First-principles data

Within r²SCAN, Y2Pd2Si (C2/c, no. 15) is found to have a Vzz(Y) of -4.41 ×10²¹ V/m², an yttrium electric field gradient (EFG) asymmetry parameter of 0.59, a Vzz(Pd) of 16.4 ×10²¹ V/m², a palladium electric field gradient (EFG) asymmetry parameter of 0.29, an absolute value of eQV_zz/h at the palladium nucleus of 262 MHz and a highest nuclear quadrupole resonance frequency of palladium of 77.3 MHz.
RbBaBiO4 (I4mm, no. 107) was studied in r²SCAN, where its in-plane (ab) hole effective mass equals 5.2 mₑ and its c-axis hole mass mh,c equals 3.8 mₑ.
Within r²SCAN, GaRhTaO6 (P42nm, no. 102) is found to have a Curie-Weiss temperature θCW of -2.6 K.
C24H22Cl2N4O6 (P-1, no. 2) was studied in r²SCAN+rVV10, where its mean net atomic charge of C from Bader analysis equals 0.40 e, its mean net atomic charge of H from Bader analysis equals 0.16 e, its mean net atomic charge of O from Bader analysis equals -1.18 e, its mean net atomic charge of N from Bader analysis equals -1.36 e and its mean net atomic charge of Cl from Bader analysis equals -0.26 e.
Within r²SCAN, Sc4RuIr (P4/mmm) is found to have a compression modulus of 79 GPa.
Within r²SCAN, Cs3SiF7 (P4/mbm, no. 127) is found to have an electron mass m* in the basal (ab) plane of 0.45 mₑ and a me* along c of 0.48 mₑ.
V5GaB2 (I4/mcm) was studied in r²SCAN, where its real part of the dielectric function at 633 nm equals 4.0 and its optical dielectric constant (imaginary part, 633 nm) equals 22.
Within r²SCAN, FeP3 (Im-3, no. 204) is found to have an unscreened free-carrier plasma energy ħω_p of 1.74 eV, a lowest plasmon energy ħω_pl of 21.67 eV, a solar energy absorption of an opaque layer of 59 %, a daylight transmittance of a 10 nm film of 35 % and an average imaginary part of the interband relative permittivity (800–2500 nm) of 14.